First-principles data

[r²SCAN+rVV10] LaF3(0001), ligand transfer F* + SiCl4 → Cl* + SiFCl3, which hands Cl to a top La atom (originally bonded to 9 F), 1.33 nm² cell (remark: other bonds change too): length of the new Cl-La bond in the product = 2.92 Å